PBEsol on HSE06 geometries gives the complex formed by Cl at the O position and N at the O position in baddeleyite (ZrO<sub>2</sub>) (charge -1, spin 1/2, on the O site with 4 Zr at a mean 2.21 Å and the O site with 3 Zr at a mean 2.09 Å, about C1 symmetry, nucleus: O with 4 Zr at 2.10 to 2.31 Å, 2.1 Å from the atom with the most spin) a ¹⁷O Fermi contact term of 2.30 MHz, an anisotropic ¹⁷O hyperfine coupling constant b (A∥ = a + 2b) of -5.73 MHz, a ¹⁷O quadrupole coupling constant of -0.36 MHz and a local spin population from Voronoi analysis of 0.065 electrons.

r2SCAN+rVV10 on rev-vdW-DF2 geometries gives an ordered monolayer of the phosphonic acid C12H27O3P (R-PO(OH)2 → RPO3H* + ½ H2, R = dodecyl) on clean Pt(111) (5 molecules per nm², 1 per cell) (remark: this kind of calculation missed its lab check; such changes were mostly too negative; includes a rearrangement of the surface) a change in work function after coating (Δφ) of -2.30 eV.

r2SCAN predicts that an unsupported (0001) film with a thickness of 0.5 nm, made of Cu<sub>2</sub>Al<sub>3</sub> in P-3m1, #164 (5 atomic layers, both faces Al-terminated and cut 0.95 Å above the next Cu layer, 300 K, current along [11-20]) (remark: not checked against measurements) has a ballistic conductance per unit width G/W of 7.39 G₀/nm, a ballistic electrical conductance divided by cross-section area of 1.15 ×10¹⁵ S/m², a (G<sub>bal</sub>/A)/(G<sub>bal</sub>/A)_bulk of 2.10 and a (σ/τ)/(σ/τ)_bulk at equal constant τ of 2.08.

r2SCAN with a full core hole predicts that an O atom (of a hydroxyl; neighbours Ga at 1.88 Å (which has 4 O), Zn at 1.98 Å (4 O); H at 1.037 Å; 1.04 Å from the defect) at interstitial H (charge +1; as a hydroxyl; nearest metals Ga at 2.3 Å, Zn at 2.4 Å, Ga at 2.4 Å, Ga at 2.6 Å and Zn at 2.7 Å) in non-crystalline Ga-Zn oxide of metal composition Ga:Zn = 1:2 (1 eV broadening, energy scale calibrated to ZnO's measured peak) (remark: such values missed their lab check; a learned potential made the glass) has an O K-edge absorption onset at a cross section of 0.25 Mb of 533.64 eV, a spectral centroid E<sub>c</sub> of the oxygen K-edge absorption in the range 528 to 548 eV of 539.65 eV, an oxygen K-edge absorption peak energy (1st of 3 peaks) of 535.9 eV, an E<sub>peak</sub> (O K-edge XAS, 2nd of 3 peaks) of 539.8 eV and an O K-edge absorption peak energy (3rd of 3 peaks) of 545.4 eV.

r2SCAN ΔSCF on r2SCAN+rVV10 geometries gives an O atom (in Cl3HMoO2; bonded to O and Mo) of the adsorbed product of the step O-MoCl4* + H2O2 → O-MoCl3(OOH)* + HCl (earlier: MoCl5 binds at O-H and loses Cl as HCl) on α-cristobalite SiO<sub>2</sub>(101) with 4.9 Q³ silanols/nm² (coverage 0.61 per nm²) (remark: not checked against measurements; the product may have lower forms; less sure, as electrons probably drifted into a level that the hole pulls down) an O 1s binding energy shift relative to the O atom bonded to H and O in gas-phase H<sub>2</sub>O<sub>2</sub> of -1.66 eV and a final-state contribution to the O 1s core-level shift vs. gas-phase H<sub>2</sub>O<sub>2</sub> O bonded to H and O of -3.20 eV.

r2SCAN gives a Ga atom (bonded to 4 O; 2.71 Å from the defect) at an O vacancy holding one H (charge +1; as H on metal; the missing O was bonded to 3 Ga; nearest metals Ga at 1.6 Å, Ga at 2.2 Å, Ga at 2.7 Å, Zn at 3.2 Å and Ga at 3.5 Å) in non-crystalline Ga-Zn oxide of metal composition Ga:Zn = 2:1 (remark: such values missed their lab check; a learned potential made the glass) a ⁷¹Ga quadrupole coupling constant (C_Q) of 41.3 MHz and a quadrupolar asymmetry of 0.38.

ωB97M-V/C-PCM//B3LYP-D4 predicts that scission of the Sn-O bond of Sn(OH)<sub>3</sub>-OGa(OH)<sub>2</sub>(H<sub>2</sub>O) by HF in aqueous medium, with Sn(OH)<sub>3</sub>-OGa(OH)<sub>2</sub>(H<sub>2</sub>O) a cluster model of an oxide of In, Ga, Zn or Sn such as IGZO or ITO (3 further explicit waters, etchant at 1 mol/L, a path on which the metal first binds the new group) (remark: this method missed its lab check; the metal has fewer neighbors than in many solids, so may react far more easily than its film; the metal may hold too few waters; ωB97M-V's barriers on metals are below measured ones; forms with a further bridge, which can be much lower, were left out) has a common logarithm of the transition-state theory (TST) rate per bond per second in 1 molar etchant at 25 °C of 2.3.

rev-vdW-DF2 predicts that Al(CH<sub>3</sub>)<sub>3</sub> on Mo(110) with 8.0 preadsorbed Cl atoms per nm² (1.12 nm² cell) has an adsorbate Al–C bond length of 1.97 Å.

HSE06 gives the complex formed by a substitutional O dopant and a monovacancy in C in Fd-3m, #227 (net spin 1 μB at charge +1 and 2 μB at charge 0) (remark: may be a broken-symmetry spin state) a donor level (0/+) above E<sub>v</sub> of 1.75 eV and a donor level (0/+) below E<sub>c</sub> of 3.55 eV.

ωB97X-D3(BJ) gives gaseous GaCl2(hfac) (name: dichloro(hexafluoroacetylacetonato)gallium) a Ga partial atomic charge (Hirshfeld) of 0.52 e, a Hirshfeld charge q(Cl) per atom of -0.21 e and a summed Hirshfeld atomic charges of the hexafluoroacetylacetonato ligand of -0.10 e.

ωB97M-V/SMD//B3LYP-D4 predicts that the second transition state in the aqueous cleavage of the Al-N bond of Al(OH)2(H2O)-NHAl(OH)2(H2O) (a cluster model of AlN) by H2O2 (keeping its O-O bond) (3 further explicit waters, etchant at 1 mol/L, a path on which the metal first binds the new group; at this point: Al-N breaks and H transfer) has a Wiberg bond index of the Al–N bond to the leaving group of 0.10, an IAO charge on the central Al atom of 1.51 e and a net atomic charge of the leaving N from IAO population analysis of -1.08 e.

r2SCAN-D4//ωB97X-D3(BJ) predicts that the reactant complex of the gas-phase ligand exchange GaH(CH3)2 + AlH3 → GaH2(CH3) + AlH2(CH3) (singlet) (remark: not checked against measurements) has a relative enthalpy at 298 K (vs. separated reactants) of -138.4 kJ mol⁻¹.

harmonic transition-state theory on optB88-vdW//rev-vdW-DF2 gives the reaction Ru(cymene)(chd)* → Ru(chd)* + cymene* on Ru(0001) precovered with 5.7 NH per nm² (1.59 nm² cell, chd: 1,3-cyclohexadiene, cymene: p-cymene) (remark: the same calculation in rev-vdW-DF2 missed its lab check on clean surfaces' barriers; the path may rise further; any barrier to entering the layer is left out; only an estimate, as no saddle converged; may be too fast, as any rise to the separated fragments isn't counted) a decadic logarithm of the reactive sticking coefficient at 300 °C in the absence of blocking by the layer of -3.2.

RPBE + transition-state theory with a kT/h prefactor gives an O vacancy near the interface of amorphous SiO2 on monolayer MoS2 (4.5 Å into the amorphous SiO2 from interface 1, total charge 0, reaction: Si-Si + H2O → Si-OH + H-Si) (remark: one path at one site in one model; may include a change elsewhere in the stack; the products have a lower arrangement; not checked against measurements) a log10 k_−1 (k_−1 in s⁻¹, reverse step, ZPE-corrected) at 125 °C of -19.8 and a log10 k_−1 (k_−1 in s⁻¹, reverse step, ZPE-corrected) at 400 °C of -6.2.

HSE06 predicts that a Mn interstitial in cubic SrTiO<sub>3</sub> (remark: this charge state isn't settled) has a closest manganese–oxygen distance, charge state +7 of 1.79 Å, a closest manganese–oxygen distance, charge state +3 of 1.84 Å and a closest manganese–oxygen distance, charge state +2 of 1.89 Å.

HSE06-D3(BJ)//r2SCAN+rVV10 gives the etch step (*C)3Si• + BCl3(g) → (*C)3SiCl + BCl2(g) (the dangling bond taking Cl from BCl3) on 4H-SiC(0001), with one H on each top Si atom (0.98 nm² cell) (remark: on the hexagonally stacked one of this polytype's two terraces) a calculated initial thin-slab band gap including surface states of 2.21 eV, a slab HOMO energy vs. vacuum before the reaction step of -5.63 eV, a lowest unoccupied orbital energy of the initial slab on the absolute vacuum scale of -3.42 eV, a calculated thin-slab band gap including surface states at the transition state of 1.08 eV, a calculated post-step slab gap (thin slab, incl. surface states, free of gaseous products) of 3.42 eV and a top of the slab's occupied states relative to vacuum at the end of the step, with any evolved gas removed of -6.67 eV.

r2SCAN predicts that beryllium-doped GaAlAs<sub>2</sub> (P-4m2) containing 6.8×10²⁰ cm⁻³ of substitutional Be_Al (6.25% of that sublattice) (ordered alloy, periodic array of neutral dopants, at the undoped r2SCAN lattice, no spin-orbit coupling) (remark: the same calculation in HSE06 missed its lab check) has a calculated change in E<sub>g</sub> on adding as many holes to the undoped host in jellium of 0.013 eV, a blue shift of the absorption edge of the undoped host at the same hole concentration in jellium of 0.275 eV, a conductivity effective mass of the undoped host with an equal hole concentration in jellium of 0.486 m0 and a bare plasma frequency ω<sub>p</sub> of the pristine host at equal hole density in a uniform neutralising background of 1.39 eV.

r2SCAN ΔSCF on r2SCAN+rVV10 geometries gives a surface Rh atom (bonded to 9 Rh, and to 2 C of the adsorbate; 0.2 Å above the adsorbate-free surface's top heavy atom; one of 2 alike) beside intact adsorbed CoCp2 on bare Rh(111) (coverage 1.01 per nm²) (remark: its lab check passed, but had no case like this; partly dissociated, with a bond stretched by over 18%; includes a rearrangement of the slab) a BE(Rh 3d5/2) relative to the Fermi edge with single-line experimental calibration of 307.20 eV, a Rh 3d5/2 binding energy shift relative to the substrate peak of -0.02 eV, a Rh 3d5/2 BE shift from the substrate line (initial-state part only) of -0.28 eV and a final-state term of ΔE<sub>B</sub>(Rh 3d5/2) relative to the substrate peak of 0.26 eV.

r2SCAN+rVV10//rev-vdW-DF2 gives the reaction NiCp2* + H* → Ni(Cp)* + CpH* on Al-terminated Ni2Al3(10-11) (remark: this method puts whole depositions too far uphill) a reaction energy with each species adsorbed separately of -3.24 eV.

LAK on r2SCAN geometries gives an H atom (neighbours Ga at 1.74 Å (which has 3 O), In at 2.08 Å (5 O), In at 2.34 Å (5 O); nearest O at 2.61 and 2.75 Å) at an O vacancy holding two H (charge +2; as one H on metal and a hydroxyl; the missing O was bonded to 2 In and 1 Ga; nearest metals Ga at 1.9 Å, In at 2.2 Å, In at 2.2 Å, In at 3.4 Å and In at 3.7 Å) in non-crystalline In-Ga oxide of metal composition In:Ga = 2:1 (remark: such values missed their lab check, which had only other elements; a learned potential made the glass) a ²H quadrupole coupling constant C_Q of 0.047 MHz and a quadrupolar asymmetry of 0.49.

PBEsol gives the band of the O-H stretch of weakly hydrogen-bonded OH bonded to two Zn (one mode per cell) at the reacting site before the step O-SiH3* + H2O → O-SiH2(OH)* + H2 (earlier: SiH3(NiPr2) binds at O-H and loses NiPr2 as HNiPr2) on amorphous InGaZnO<sub>4</sub> with a surface OH density of 6.9 nm⁻² (1.2 nm² cell) (remark: not checked against measurements; one small patch, and a learned potential made the glass; rough, from few k-points) an IR intensity per cell summed over both in-plane directions of 380 km/mol.

r2SCAN+rVV10 gives a short-circuited Ru(0001)/wurtzite AlN(0001)/Ru(0001) capacitor (16 cation planes thick, hcp Ru strained to fit the film, abrupt single-domain model, planes counted from the interface that the polarization points away from) (remark: not checked against measurements) an out-of-plane polar shift between the cation and anion sublattices at cation layer 13 of 0.59 Å, an out-of-plane polar shift between the cation and anion sublattices at cation layer 14 of 0.59 Å, an out-of-plane polar shift between the cation and anion sublattices at cation layer 15 of 0.59 Å and an out-of-plane polar shift between the cation and anion sublattices at cation layer 16 of 0.63 Å.

binary-encounter-Bethe (BEB) theory on G0W0 levels//ωB97X-D3(BJ) predicts that gaseous CHBr3 (name: tribromomethane) (remark: this method missed its lab check) has a total electron-impact ionization cross section at the peak of 15.0 Å².

HSE06 predicts that Te on Si's site near the interface of pseudomorphic Si0.75Ge0.25 on Si(001) (2.0 Å into the Si from interface 1, at a site bonded to 4 Si) (remark: one site in one model; shallow levels aren't counted) has a stable charge state at the VBM of Si<sub>0.75</sub>Ge<sub>0.25</sub> of 2 e and a q(E<sub>F</sub> = E<sub>CBM</sub>), Si<sub>0.75</sub>Ge<sub>0.25</sub> of 0.00 e.

r2SCAN+rVV10 gives a single Co adatom on the Al(111) surface alloy with 25 at.% Ru in the outermost layer (remark: a lower site may have been missed; functionals disagree on its spin; the added element's arrangement is assumed) a nearest Al neighbor distance in the transition-state geometry of the most favorable hop of 2.32 Å, a h<sub>TS</sub> of the easiest hop (zero at the clean surface's outermost atom) of 1.59 Å and a Hirshfeld spin moment (absolute value) of the diffusing adatom at the top of the lowest hopping barrier of 1.95 μB.

r2SCAN + Kubo-Greenwood on PBEsol geometries gives a random distribution of Ge on the Al sublattice of CuAl<sub>2</sub> in I4/mcm, #140 (11.9 per 100 lattice sites, or 18% of the Al sites, atoms at rest, averaged over directions) a residual resistivity ρ<sub>0</sub> of 14.8 μΩ cm and a concentration-normalised residual resistivity of the defects of 1.2 μΩ cm per % of sites.

r2SCAN+rVV10 predicts that a bilayer of PtSSe (S-Pt-Se from the bottom) on SnS2 sliding from AbC AbC to AbC BcA stacking (sites lettered from the bottom, anions in capitals, strained to a common lattice) (remark: not checked against measurements) has an interlayer binding energy for AbC AbC stacking of 17.78 meV/Å², an energy barrier for sliding out of AbC AbC stacking of 20.78 meV per unit cell, an areal energy barrier to sliding, leaving the AbC AbC stacking configuration of 1.821 meV/Å², a barrier for layer sliding away from the AbC BcA registry of 19.75 meV per unit cell and a peak interlayer shear stress out of AbC AbC stacking of 454 MPa.

HSE06 predicts that Ir on Sn's site in rutile SnO2 in P42/mnm (charge +1, spin 1, about D2h symmetry, nucleus: O with 1 Ir at 1.94 Å and 2 Sn at 2.15 Å, 1.94 Å from the atom with the most spin, mean of 2 alike) has a ¹⁷O Fermi contact term of -5.05 MHz, an anisotropic ¹⁷O hyperfine coupling constant b (A∥ = a + 2b) of -8.44 MHz, a ¹⁷O quadrupole coupling constant of 5.99 MHz, a η<sub>EFG</sub> of 0.79, a local spin population from Voronoi analysis of 0.151 electrons and a net s-electron spin within the atom's projector augmented-wave sphere of 0.002 electrons.

PBEsol on r2SCAN geometries predicts that Pd substituting for Zr at the cation-centred (111) coherent twin boundary in ZrN in Fm-3m, #225 (remark: not checked against measurements; the reference site may not be converged; a lower structure may be missing) has an E<sub>seg</sub> at the site nearest the fault plane, negative for binding of -0.010 eV and a segregation energy on the site near the fault that is lowest in r2SCAN but not in this method, negative if bound of 0.134 eV.

r2SCAN+rVV10 on rev-vdW-DF2 geometries predicts that an ordered monolayer of the carboxylic acid C7H6O2 (R-COOH → RCOO* + ½ H2, R = phenyl) on bare W(110) (4.04 molecules per nm², 2 per cell) (remark: not checked against measurements; a carboxylate has bent over, and binds through its carbon too; a ring has leant over, and binds through its carbons) has an energy of reaction per attached molecule starting from the unfunctionalised substrate and the gas (negative if downhill) of -2.75 eV.

r2SCAN gives an O atom (bonded to 4 In at 2.10 to 2.39 Å) in non-crystalline In-Zn oxide of metal composition In:Zn = 5:1 (defect-free, quenched sample 3) (remark: such values missed their lab check; a learned potential made the glass; the sign means little, as η is near 1) a ¹⁷O quadrupole coupling constant (C_Q) of -1.40 MHz and a quadrupolar asymmetry of 0.94.

r2SCAN+rVV10 gives a shorted capacitor of wurtzite Al0.86B0.14N (0001) between Al(111) electrodes (8 cation planes thick, ordered alloy with zigzag chains of the rarer cation, fcc Al strained to fit the film, abrupt single-domain model, at the interface that the polarization points toward) (remark: not checked against measurements; the electrode is strained by up to 5.2%; an electrode reconstructed) an interfacial separation (outermost film cations to first electrode plane) of 2.66 Å, a rumpling of the electrode's first atomic plane of 0.28 Å, an area-normalized Bader charge of the adjacent half-electrode of -2.60 e/nm², a Bader atomic charge averaged over the film's outermost N atoms of -2.39 e and a largest outward offset of the film's N from its terminal cation layer of -0.49 Å.